Simulation summary

monoclinic Cl6Cs2Cu2Pb (C2/m, no. 12) | r²SCAN+rVV10 | VB1–VB2 splitting: 0.01 eV
orthorhombic BHN2Sr2 (Pnma, no. 62) | r2SCAN | VB1–VB2 splitting: 0.06 eV
orthorhombic C3HO6Tb (Pnma, no. 62) | r²SCAN+rVV10 | VB1–VB2 splitting: 0.00 eV
monoclinic Cl6CsRb2Tl3 (C2/m, no. 12) | r²SCAN+rVV10 | VB1–VB2 splitting: 0.16 eV
triclinic C18H26F12HgN2P2S2 (P-1, no. 2) | r²SCAN+rVV10 | VB1–VB2 splitting: 0.16 eV
calcium ferrite-type CaAl2O4 | r2SCAN | VB1–VB2 splitting: 0.00 eV
tetragonal H2KO2Rb (I4/m, no. 87) | r2SCAN | VB1–VB2 splitting: 0.05 eV
NaBa3SbO6 (R-3c) | r2SCAN | VB1–VB2 splitting: 0.00 eV
tetragonal AuO2Rb5Te (P4/mmm, no. 123) | r²SCAN+rVV10 | VB1–VB2 splitting: 0.00 eV
trigonal BaHfS6U (P-31c, no. 163) | r²SCAN+rVV10 | VB1–VB2 splitting: 0.00 eV
orthorhombic AlO4RbTi (Pna21, no. 33) | r2SCAN | VB1–VB2 splitting: 0.00 eV
CsAg3Cd4F12 (Im-3) | r2SCAN | VB1–VB2 splitting: 0.00 eV